First-principles data

* Ta diffusion within the Σ5 symmetric tilt grain boundary with (310) boundary plane and [001] tilt axis in fcc Cu: PBEsol (remark: the same calculation in r2SCAN missed its lab check) segregation energy from the Cu lattice interior, most stable bulk site as reference (negative = stable segregation) -1.10 eV